DFT results

r2SCAN on r2SCAN+rVV10 geometries gives a surface Ru atom (bonded to 9 Ru, and to S of the adsorbate; level with the adsorbate-free surface's top heavy atom) beside reacted H2S (split into S (on Ru) and 2 × H (on Ru)) on uncovered (0001) face of ruthenium (adsorbate coverage of 0.99 per nm²) (remark: other products may be lower) a Bader atomic charge q(Ru) in the electronic ground state of 0.06 e and a final-state Bader charge of Ru, including the core-hole charge of -0.24 e. r2SCAN on r2SCAN+rVV10 geometries predicts that a Ru atom (bonded to 6 C, and to 2 Al and 2 Ru of the surface) of intact adsorbed (2,4-dimethylpentadienyl)(ethylcyclopentadienyl)ruthenium on bare RuAl (110) substrate (adsorbate coverage of 1.00 per nm²) (remark: partly dissociated, with a bond stretched by over 18%) has a Bader atomic charge q(Ru) in the electronic ground state of -0.12 e, a final-state Bader charge of Ru, including the core-hole charge of -0.37 e and a number of electrons gained by the adsorbate on core-hole formation from Bader analysis, which overestimates the charge transfer of 0.99.